Sc2AlN3 (P-3m1), +0.8% uniaxial strain along [0001] by CHGNet 0.3.0+D3(BJ) (machine-learned potential) -> energy relative to the unstrained cell 0.588 meV/atom, uniaxial stress, positive in tension 2.379 GPa
Pt2Si (P-62m), -1.5% uniaxial strain along [1-100] by MACE-MPA-0 (machine-learned potential) -> energy relative to the unstrained cell -0.155 meV/atom, uniaxial stress, positive in tension 0.194 GPa
ScCdInO4 (No. 160), (0001) biaxial strain, ε = +1.6% by PBEsol -> energy relative to the unstrained cell 5.311 meV/atom, mean in-plane stress, positive in tension 3.989 GPa
ordered Ga0.5Al0.5Sb (No. 156), (11-20) biaxial strain, ε∥ = +2%, ε⊥ = 0 by MACE-MPA-0 (machine-learned potential) -> energy relative to the unstrained cell 8.537 meV/atom, mean in-plane stress, positive in tension 2.192 GPa
ordered Sc0.8In0.2N (No. 166), (0001) biaxial strain, ε = +3% by r2SCAN (remark: doubtful: two programs disagree under PBEsol) -> energy relative to the unstrained cell 28.49 meV/atom
Fe3Ni2 (No. 12), [001] axis strained uniaxially by -2.25% by PET-OMat-S (machine-learned potential) -> energy relative to the unstrained cell 5.779 meV/atom, uniaxial stress, positive in tension -7.565 GPa
cubic aluminum phosphide, (110) biaxial strain, ε∥ = +1.6%, ε⊥ = 0 by GFN1-xTB (tight binding) -> energy relative to the unstrained cell 5.277 meV/atom, mean in-plane stress, positive in tension 2.399 GPa
rock salt lead selenide, [110] axis strained uniaxially by -1.6% by PET-MAD-S 1.6 (machine-learned potential) -> energy relative to the unstrained cell 0.939 meV/atom, uniaxial stress, positive in tension -0.654 GPa
Li2HfWO6 (R3), -1.5% uniaxial strain along [0001] by SevenNet-0 (machine-learned potential) -> energy relative to the unstrained cell 1.273 meV/atom, uniaxial stress, positive in tension -2.443 GPa
Ir2TlPb2 (No. 164), [0001] axis strained uniaxially by -1.2% by PBE (remark: doubtful: it includes the strain energy of another functional's geometry) -> energy relative to the unstrained cell 5.641 meV/atom
K2NiO2 (I4/mmm), -3.6% biaxial strain in the (001) plane, other dimensions held by SevenNet-l3i5 (machine-learned potential) -> energy relative to the unstrained cell 13.22 meV/atom, mean in-plane stress, positive in tension -3.017 GPa
MoWS4 (P-6m2), -1% biaxial strain in the (0001) plane by PBE+D3(BJ) -> energy relative to the unstrained cell 3.233 meV/atom, mean in-plane stress, positive in tension -3.032 GPa
RhCo3Ni4Al8 (P4/mmm), +2.25% shear strain between [110] and [001] by PET-OMat-S (machine-learned potential) -> energy relative to the unstrained cell 2.366 meV/atom, shear stress 2.764 GPa
GeSi2N4 (No. 9), [100] axis strained uniaxially by +0.8% by PBE -> energy relative to the unstrained cell 0.421 meV/atom, uniaxial stress, positive in tension 1.716 GPa
Re2N3F3 (No. 5), uniaxially strained by +1.5% along [001], zero transverse strain by PET-MAD-S 1.6 (machine-learned potential) -> energy relative to the unstrained cell 1.862 meV/atom, uniaxial stress, positive in tension 2.994 GPa
ordered Sn0.3125Ge0.0625Si0.625 (No. 3), (100) biaxial strain, ε = -1% by LDA -> energy relative to the unstrained cell 1.774 meV/atom, mean in-plane stress, positive in tension -1.212 GPa
KCuH3 (I4/mcm), +1.5% biaxial strain in the (001) plane by PET-OMAD-S (machine-learned potential) -> energy relative to the unstrained cell 0.819 meV/atom, mean in-plane stress, positive in tension 0.763 GPa
SnSiO4 (Cmmm), +1% biaxial strain in the (010) plane by PBEsol -> energy relative to the unstrained cell 4.134 meV/atom, mean in-plane stress, positive in tension 6.891 GPa
CrPS4, sheet, -1% biaxial strain in its plane by PET-OMat-S (machine-learned potential) -> energy relative to the unstrained cell 1.403 meV/atom, mean in-plane stress, positive in tension -0.688 N/m
WTi3C4 (R-3m), +2% biaxial strain in the (0001) plane, other dimensions held by GFN1-xTB (tight binding) -> energy relative to the unstrained cell 15.11 meV/atom, mean in-plane stress, positive in tension 11.94 GPa
Sc3Ga2AlN6 (Cm), +0.8% biaxial strain in the (100) plane by SevenNet-l3i5 (machine-learned potential) -> energy relative to the unstrained cell 1.553 meV/atom, mean in-plane stress, positive in tension 2.456 GPa
NbSSe, two-dimensional crystal, in-plane εxx = εyy = +1% by PET-OMat-S (machine-learned potential) -> energy relative to the unstrained cell 2.496 meV/atom, mean in-plane stress, positive in tension 1.127 N/m
Sn2Ge5Si5 (No. 156), [11-20] axis strained uniaxially by +3% by MACE-MPA-0 (machine-learned potential) -> energy relative to the unstrained cell 5.488 meV/atom, uniaxial stress, positive in tension 2.418 GPa
dolomite-type SrB2SnO6, (0001) biaxial strain, ε∥ = +3%, ε⊥ = 0 by PBE -> energy relative to the unstrained cell 18.79 meV/atom, mean in-plane stress, positive in tension 8.027 GPa